Computed values

| formula | symmetry | method | mean atomic volume [Å³/atom] |
|---|---|---|---|
| Ga2UCl6 | P21/c, monoclinic | r²SCAN+U | 31.3 |
| KLiAgPS4 | I-4 | r²SCAN | 22.0 |